Within r2SCAN+rVV10, BaMg3Te4 (space group Ama2, No. 40) is found to have a volume per atom of 35.4 Å³ per atom.
Within r2SCANh, LiSrP7 (space group P213) is found to have a theoretical smallest direct band-gap energy Eg,dir of 3.34 eV, a density of 2.21 g/cc and an energy relative to the most stable decomposition products of 13 meV per atom.
CoTl8O (space group C2/m, No. 12) was studied in r²SCAN, where its density equals 10.99 g/cc, its energy relative to the most stable decomposition products equals 77 meV per atom, its atomisation energy per atom equals 2.59 eV per atom and its density of states at the Fermi level equals 0.41 per eV per atom.
Within r²SCAN, Zr4PtSi4 (space group Amm2, No. 38) is found to have a net spin moment of 0.00 μ_B/atom.